Computed values

[Ge(C2O4)2(OH)(H2O)]⁻(aq) (octahedral, singlet, ligand bound by 4 carboxyl O; ligand, in any protonation state: oxalate) was studied in ωB97M-V/SMD//B3LYP-D4 with no outer waters, where its lowest Wiberg bond order from Ge to the ligand's carboxyl O equals 0.48, its highest Wiberg bond order from Ge to the ligand's carboxyl O equals 0.51, its Wiberg bond order from Ge to hydroxide equals 0.72 and its Wiberg bond order from Ge to water equals 0.38.